[GGA-PBEsol] monoclinic HfO₂(100) surface (C2/m), 10.3 Å thin film: calculated E_gap = 4.19 eV; vs expt.: bulk HfO2 (phase not stated): band gap = 5.8 eV